Computed values

Crystal & Symmetry & Case & Method & Minimum principal value of the onsite force-constant tensor Φii of the fluorine atom [eV/Å²] & on-site IFC of F (intermediate axis) [eV/Å²] & on-site IFC of F (stiffest axis) [eV/Å²] \\
\hline
alpha-Al2O3 & R-3c & interstitial F, charge +1 & HSE06 hybrid DFT & 5.3 & 11.3 & 20.2 \\